1. TaW3S7Se (P3m1), neutral W vacancy (site 2 of 3), vs. pure elements, 36 atoms/cell: rev-vdW-DF2 (remark: doubtful: it includes the strain energy of another functional's geometry) formation enthalpy 5.7 eV